{"formula": "WOF3* → WF3* + O* on the Si-terminated tetragonal WSi2(112) surface", "xc": "rev-vdW-DF2", "remark": "a much lower path may exist", "W-O bond length in the transition state (breaking bond) [Å]": 2.78, "magnitude of the TS imaginary frequency with the slab atoms held fixed [cm^-1]": 44, "net atomic Bader charges summed over the adsorbate in the transition state [e]": -1.61, "ZPE difference between transition state and initial state [eV]": -0.02}
{"formula": "WO2(ads) → WO(ads) + O(ads) on the W(110) surface", "xc": "rev-vdW-DF2", "W-O bond length in the transition state (breaking bond) [Å]": 2.29, "magnitude of the TS imaginary frequency with the slab atoms held fixed [cm^-1]": 78, "net atomic Bader charges summed over the adsorbate in the transition state [e]": -1.55, "ZPE difference between transition state and initial state [eV]": -0.03}